DFT results

When spinel Mg2O4Si (+5.4% shear strain between [001] and [110]) is calculated with MACE-MPA-0 (machine-learned potential), the lowest optical phonon at the zone centre (negative if imaginary) is 186.4 cm⁻¹. When rhombohedral GeSi in R-3m, no. 166 (+2% uniaxial strain along [11-20], other dimensions held) is calculated with PBEsol, the lowest optical phonon at the zone centre (negative if imaginary) is 72.53 cm⁻¹. When TiHfCN in P4/mmm (+2% biaxial strain in the (001) plane, other dimensions held) is calculated with PBE, the lowest optical phonon at the zone centre (negative if imaginary) is 208.1 cm⁻¹. We ran PBE on tetragonal BiGeSbTe4 in I-4m2, no. 119 and found that its lowest optical phonon at the zone centre (negative if imaginary) is -111.8 cm⁻¹. When hexagonal Hg2La in P6/mmm, no. 191 is calculated with PBEsol, the lowest optical phonon at the zone centre (negative if imaginary) is 46.56 cm⁻¹. When tetragonal Al2O3 in P-4m2, no. 115 is calculated with r²SCAN, the lowest optical phonon at the zone centre (negative if imaginary) is -273.7 cm⁻¹. We ran LDA on chalcopyrite AgGaS2 in I-42d and found that its lowest optical phonon at the zone centre (negative if imaginary) is 27.77 cm⁻¹. When Au2PbSb2 in Cmcm is calculated with PBE, the lowest optical phonon at the zone centre (negative if imaginary) is -33.46 cm⁻¹. We ran PET-OMat-S (machine-learned potential) on MgHgZn2Te4 in Cm and found that its lowest optical phonon at the zone centre (negative if imaginary) is 25.26 cm⁻¹. We ran PBEsol on orthorhombic O6Pb2ScTa in Pmm2, no. 25 (+1% biaxial strain in the (001) plane, other dimensions held) and found that its lowest optical phonon at the zone centre (negative if imaginary) is -97.33 cm⁻¹, its mean electronic relative permittivity is 6.391 and its long-wavelength refractive index (mean over directions) is 2.528. Measurements on unstrained O6Pb2ScTa (perovskite) find a refractive index of 2.443 (single crystal, at 700 nm, prism critical angle). When CoPdNi2 in I4/mmm is calculated with SevenNet-0 (machine-learned potential), the lowest optical phonon at the zone centre (negative if imaginary) is 141.3 cm⁻¹. When B2 MoW (+0.75% biaxial strain in the (001) plane) is calculated with PET-MAD-S 1.6 (machine-learned potential), the lowest optical phonon at the zone centre (negative if imaginary) is 174.0 cm⁻¹. When trigonal C5GeSi4Sn2 in P3m1, no. 156 is calculated with PET-OMat-S (machine-learned potential), the lowest optical phonon at the zone centre (negative if imaginary) is 57.05 cm⁻¹. When tetragonal BIn2Sb3 in I-4m2, no. 119 is calculated with LDA, the lowest optical phonon at the zone centre (negative if imaginary) is 33.98 cm⁻¹. When orthorhombic Br2Cu2Te in Pmmm, no. 47 is calculated with LDA, the lowest optical phonon at the zone centre (negative if imaginary) is -40.52 cm⁻¹. When tetragonal B2La in I4/mmm, no. 139 is calculated with PET-OMat-S (machine-learned potential), the lowest optical phonon at the zone centre (negative if imaginary) is 91.11 cm⁻¹. We ran PW91 on hcp Rh and found that its lowest optical phonon at the zone centre (negative if imaginary) is 151.3 cm⁻¹. When trigonal HgMgSeTe in P3m1, no. 156 (on the lattice of CdHgSeTe) is calculated with PBEsol, the lowest optical phonon at the zone centre (negative if imaginary) is 28.08 cm⁻¹. We ran LDA on tetragonal CuNaS in P4/nmm, no. 129 and found that its lowest optical phonon at the zone centre (negative if imaginary) is 95.87 cm⁻¹. When hexagonal BInN2 in P-6m2, no. 187 is calculated with rev-vdW-DF2, the lowest optical phonon at the zone centre (negative if imaginary) is -279.6 cm⁻¹. We ran PBE on orthorhombic GeO4Sn in Cmmm, no. 65 (at 2.5 GPa) and found that its lowest optical phonon at the zone centre (negative if imaginary) is 110.7 cm⁻¹. We ran PBE+D3 on zinc-blende GaP in F-43m (+2% uniaxial strain along [110]) and found that its lowest optical phonon at the zone centre (negative if imaginary) is 342.1 cm⁻¹. When orthorhombic Ba2BiNbO6 in Amm2, no. 38 is calculated with SevenNet-0 (machine-learned potential), the lowest optical phonon at the zone centre (negative if imaginary) is 45.02 cm⁻¹. When cubic CoMoSi in F-43m, no. 216 is calculated with optB88-vdW, the lowest optical phonon at the zone centre (negative if imaginary) is 271.4 cm⁻¹.